Computed values

r2SCAN+U and HSE06 gives MgMnTeO6 in P312 a frequency of the strongest IR mode of 499 cm-1, a highest infrared intensity among the vibrational modes of 3253 km/mol, a total intensity of the IR-active modes of 6812 km/mol and a wavenumber of the highest-lying longitudinal polar phonon of 757 cm-1.